| Compound | Space group | Functional | Energy width of the hyperbolic regime [eV] | Chroma | Lightness index L* | Colour coordinate a* | b* (yellowness/blueness) | Lowest plasma energy ħω_p over all polarisations [eV] |
|---|---|---|---|---|---|---|---|---|
| FeCo4Al | C2/m | r²SCAN | 0.00 | 5 | 78 | 4 | 3 | 5.65 |
| tetragonal SrCu2Sb2 | I4/mmm, no. 139 | r²SCAN | 0.00 | 2 | 74.8 | -1 | 2 | 3.26 |
| ScHfSn | P4/nmm | r²SCAN | 0.00 | 3 | 79 | 0.00 | 3 | 1.63 |
| VMo4Si3 | I4/mcm | r²SCAN | 0.00 | 2 | 78.5 | 2 | 0.0 | 2.99 |
| tetragonal Sr2NiNbO6 | I4/m, no. 87 | r²SCAN | 0.00 | 8 | 47 | -2 | -8 | 1.72 |
| monoclinic Sc5O | C2/c, no. 15 | r²SCAN | 0.00 | 1 | 75.3 | -1 | 1 | 1.19 |
| orthorhombic Nb8Mo | Fmmm, no. 69 | r2SCAN+rVV10 | 0.00 | 3 | 80 | 2 | -2 | 6.71 |
| V2Mn3Ga | Cmmm | r²SCAN | 0.00 | 1 | 76 | -1 | -1 | 3.67 |
| hexagonal LaGaBi2 | P6/mmm, no. 191 | r²SCAN | 0.00 | 4 | 77 | 3 | 3 | 2.64 |
| Mg5FeRh6 | Immm | r²SCAN | 0.00 | 1 | 80.7 | 0.00 | 1 | 4.43 |
| orthorhombic CoAl6 | Cmcm, no. 63 | r²SCAN | 0.00 | 4 | 86 | 0.00 | 4 | 4.55 |
| rhombohedral La4ZrN4 | R-3m, no. 166 | r²SCAN | 0.00 | 27 | 50 | 26 | -8 | 3.23 |
| orthorhombic Ti4Mn3Rh | Pmmm, no. 47 | r²SCAN | 0.00 | 2 | 77 | 2 | 0.0 | 4.05 |
| orthorhombic SrLaCuSi3 | Cmmm, no. 65 | r²SCAN | 0.00 | 2 | 71 | -2 | -1 | 2.29 |
| monoclinic CsAu2Sn2 | C2/m, no. 12 | r²SCAN | 0.12 | 3.7 | 70 | -3 | -2 | 1.44 |
| rhombohedral ZrCu8In3 | R3m, no. 160 | r2SCAN+rVV10 | 0.00 | 5 | 84.7 | 0.00 | 5 | 3.42 |